Simulation summary

Al(CH3)Cl on Al3Ta(110) with Al termination and an C precoverage of 9.3 per nm², A = 1.4 nm² / rev-vdW-DF2 (remark: the surface itself rearranges; the layer rearranges into a higher form than its reference, and a lower one may exist; an adsorbed state may be short-lived; the layer has a lower arrangement that the search missed; the search may have missed a lower arrangement of the layer; may include a further rebuilding of the surface) / d_min(Al–Ta), adsorbate Al to surface Ta: 2.74 angstrom / d_min(Cl–Al), adsorbate Cl to surface Al: 2.35 angstrom / length of the Al–C bond in the adsorbed state: 1.96 angstrom / length of the C–H bond in the adsorbed state: 1.10 angstrom / length of the Al–Cl bond in the adsorbed state: 2.52 angstrom